- CdHg2S2Se (space group C2): GGA-PBEsol bulk modulus B 30 GPa